With CCSD(T)//ωB97X-D3(BJ), we obtain for the gas-phase dissociation ZnF2 → ZnF + F (remark: not checked against measurements) a 0 K bond dissociation energy of 5.25 eV.

Calculations on the gas-phase dissociation HfMeF2 → HfMeF + F with ωB97M-V//ωB97X-D3(BJ) (remark: not checked against measurements; the spin-orbit correction may lower a closed shell slightly too much) yield a 0 K bond dissociation energy of 6.74 eV.

With B2GP-PLYP-D3(BJ)//ωB97X-D3(BJ), we obtain for the gas-phase dissociation ZnMe(NMe2) → Zn(NMe2) + CH3 (remark: not checked against measurements) a 0 K bond dissociation energy of 3.16 eV.

With r2SCAN-D4//ωB97X-D3(BJ), we obtain for cleavage of the ZrCl$_{3}$–OAc bond in gas-phase ZrCl$_{3}$(OAc) (remark: not checked against measurements) a 0 K bond dissociation energy of 5.01 eV.

Calculations on cleavage of the Rh(CO)–PH$_{3}$ bond in gas-phase Rh(CO)(PH$_{3}$) with r2SCAN-D4//ωB97X-D3(BJ) (remark: not checked against measurements) yield a 0 K bond dissociation energy of 1.51 eV.

With CCSD(T)//ωB97X-D3(BJ), we obtain for the gas-phase dissociation TeO2Cl2 → TeOCl2 + O (remark: not checked against measurements) a 0 K bond dissociation energy of 2.13 eV.

With CCSD(T)//ωB97X-D3(BJ), we obtain for the gas-phase dissociation AlCl2(OH2) → AlCl2 + H2O (remark: not checked against measurements) a 0 K bond dissociation energy of 0.82 eV.

With r2SCAN-D4//ωB97X-D3(BJ), we obtain for the gas-phase dissociation Ir(thd)(CO)2 → Ir(CO)2 + thd (thd: 2,2,6,6-tetramethyl-3,5-heptanedionato) (remark: not checked against measurements) a 0 K bond dissociation energy of 4.80 eV.

Calculations on the Al + F dissociation channel of the isolated AlF molecule with r2SCAN-D4//ωB97X-D3(BJ) (remark: not checked against measurements) yield a 0 K bond dissociation energy of 6.82 eV.

Calculations on the gas-phase dissociation Ti(MeCp)Cl3 → TiCl3 + MeCp with ωB97M-V//ωB97X-D3(BJ) (remark: not checked against measurements) yield a 0 K bond dissociation energy of 2.98 eV.

With r2SCAN-D4//ωB97X-D3(BJ), we obtain for gas-phase SiH$_{2}$FI fragmenting into SiH$_{2}$F and atomic iodine (remark: not checked against measurements) a 0 K bond dissociation energy of 3.21 eV.

Calculations on the gas-phase dissociation Si(nBu)Cl2 → Si(nBu)Cl + Cl with PBE0-D3(BJ)//ωB97X-D3(BJ) (remark: not checked against measurements) yield a 0 K bond dissociation energy of 3.52 eV.

With r2SCAN-D4//ωB97X-D3(BJ), we obtain for the gas-phase dissociation CoBr(CO) → CoBr + CO (remark: not checked against measurements) a 0 K bond dissociation energy of 2.27 eV.

Calculations on gas-phase OsBr$_{3}$ fragmenting into OsBr$_{2}$ and atomic bromine with CCSD(T)//ωB97X-D3(BJ) (remark: not checked against measurements) yield a 0 K bond dissociation energy of 2.49 eV.

With PBE0-D3(BJ)//ωB97X-D3(BJ), we obtain for the gas-phase dissociation AlMe(OSiMe3) → AlMe + OSiMe3 (remark: not checked against measurements) a 0 K bond dissociation energy of 4.19 eV.

With r2SCAN-D4//ωB97X-D3(BJ), we obtain for the gas-phase dissociation MoF2Cl → MoFCl + F (remark: not checked against measurements) a 0 K bond dissociation energy of 5.39 eV.

Calculations on the gas-phase dissociation TaCl3 → TaCl2 + Cl with CCSD(T)//ωB97X-D3(BJ) (remark: not checked against measurements; a ground state's spin is unsure) yield a 0 K bond dissociation energy of 4.79 eV.

Calculations on the gas-phase dissociation As(OMe) → As + OCH3 with r2SCAN-D4//ωB97X-D3(BJ) (remark: not checked against measurements) yield a 0 K bond dissociation energy of 2.65 eV.

Calculations on gas-phase NiCl$_{2}$(NH$_{3}$) fragmenting into NiCl(NH$_{3}$) and atomic chlorine with r2SCAN-D4//ωB97X-D3(BJ) (remark: not checked against measurements) yield a 0 K bond dissociation energy of 3.58 eV.

With ωB97M-V//ωB97X-D3(BJ), we obtain for the gas-phase dissociation V(NMe2) → V + NMe2 (remark: not checked against measurements; a ground state's spin is unsure) a 0 K bond dissociation energy of 2.78 eV.

Calculations on gas-phase HfOI fragmenting into HfI and atomic oxygen with r2SCAN-D4//ωB97X-D3(BJ) (remark: not checked against measurements) yield a 0 K bond dissociation energy of 8.02 eV.

Calculations on the gas-phase dissociation Mo(EtCp)(CO)(NO) → Mo(EtCp)(CO) + NO with B2GP-PLYP-D3(BJ)//ωB97X-D3(BJ) (remark: not checked against measurements; spin-contaminated) yield a 0 K bond dissociation energy of 3.92 eV.

With PBE0-D3(BJ)//ωB97X-D3(BJ), we obtain for cleavage of the SiF–CF$_{3}$ bond in gas-phase Si(CF$_{3}$)F (remark: not checked against measurements) a 0 K bond dissociation energy of 2.82 eV.

Calculations on cleavage of the SiH(NH$_{2}$)$_{2}$–NH$_{2}$ bond in gas-phase SiH(NH$_{2}$)$_{3}$ with r2SCAN-D4//ωB97X-D3(BJ) (remark: not checked against measurements) yield a 0 K bond dissociation energy of 4.42 eV.

With r2SCAN-D4//ωB97X-D3(BJ), we obtain for the gas-phase dissociation Fe(C2Me2)(CO)3 → Fe(CO)3 + MeC≡CMe (C2Me2: 2-butyne) (remark: not checked against measurements; the double hybrid and the other functionals disagree) a 0 K bond dissociation energy of 2.11 eV.

With PBE0-D3(BJ)//ωB97X-D3(BJ), we obtain for the gas-phase dissociation ScCl3(AsH3) → ScCl3 + AsH3 (remark: not checked against measurements) a 0 K bond dissociation energy of 0.82 eV.

Calculations on the gas-phase dissociation CoH(chd) → CoH + chd (chd: 1,3-cyclohexadiene) with r2SCAN-D4//ωB97X-D3(BJ) (remark: not checked against measurements) yield a 0 K bond dissociation energy of 2.08 eV.

With ωB97M-V//ωB97X-D3(BJ), we obtain for the gas-phase dissociation Me2S → SMe + CH3 (parent molecule: dimethyl sulfide) (remark: not checked against measurements) a 0 K bond dissociation energy of 3.11 eV.

With r2SCAN-D4//ωB97X-D3(BJ), we obtain for cleavage of the BCl$_{2}$–OH bond in gas-phase BCl$_{2}$(OH) (remark: not checked against measurements) a 0 K bond dissociation energy of 6.03 eV.

With PBE0-D3(BJ)//ωB97X-D3(BJ), we obtain for the gas-phase dissociation InHMeCl → InHMe + Cl (remark: not checked against measurements) a 0 K bond dissociation energy of 4.22 eV.

With r2SCAN-D4//ωB97X-D3(BJ), we obtain for gas-phase NBr$_{3}$ fragmenting into NBr$_{2}$ and atomic bromine (remark: not checked against measurements) a 0 K bond dissociation energy of 1.03 eV.

With B2GP-PLYP-D3(BJ)//ωB97X-D3(BJ), we obtain for the gas-phase dissociation Co(OMe)2 → Co(OMe) + OCH3 (remark: not checked against measurements; a ground state's spin is unsure) a 0 K bond dissociation energy of 4.07 eV.